1. TaMn2Si [Fm-3m]: SevenNet-0 (machine-learned potential) (remark: without LO-TO splitting) highest phonon wavenumber at q = 0 (without LO–TO splitting) 274 cm-1
2. Mg5HfAg4 [P4/mmm]: PET-OMAD-S (machine-learned potential) (remark: without LO-TO splitting) highest phonon wavenumber at q = 0 (without LO–TO splitting) 238 cm-1
3. Ca2MnBr6 [C2/m]: rVV10 (remark: without LO-TO splitting) highest phonon wavenumber at q = 0 (without LO–TO splitting) 239 cm-1
4. InBiS [C2/m]: rVV10 (remark: without LO-TO splitting) highest phonon wavenumber at q = 0 (without LO–TO splitting) 238 cm-1
5. Au₄Ag₃ [Immm, orthorhombic]: GGA-PBEsol (remark: without LO-TO splitting) highest phonon wavenumber at q = 0 (without LO–TO splitting) 160 cm-1
6. NbW5Mo4 [P4/mmm]: MACE-MPA-0 (machine-learned potential) (remark: without LO-TO splitting) highest phonon wavenumber at q = 0 (without LO–TO splitting) 263 cm-1
7. LaRhSi₂ [P2₁/m, monoclinic]: GGA-PBEsol (remark: without LO-TO splitting) highest phonon wavenumber at q = 0 (without LO–TO splitting) 410 cm-1
8. YRhAu2 [I-4m2]: GGA-PBEsol (remark: without LO-TO splitting) highest phonon wavenumber at q = 0 (without LO–TO splitting) 180 cm-1
9. Zr₄CoPt [P4/mcc, tetragonal]: PET-OMat-S (machine-learned potential) (remark: without LO-TO splitting) highest phonon wavenumber at q = 0 (without LO–TO splitting) 217 cm-1
10. SrCuBi [R3m, rhombohedral]: PET-OMat-S (machine-learned potential) (remark: without LO-TO splitting) highest phonon wavenumber at q = 0 (without LO–TO splitting) 150 cm-1
11. Zr₅Ti₄Ir₄ [I4/m, tetragonal]: PET-OMat-S (machine-learned potential) (remark: without LO-TO splitting) highest phonon wavenumber at q = 0 (without LO–TO splitting) 288 cm-1
12. Cu₂HfS₃ [P2₁/m, monoclinic]: SevenNet-l3i5 (machine-learned potential) (remark: without LO-TO splitting) highest phonon wavenumber at q = 0 (without LO–TO splitting) 373 cm-1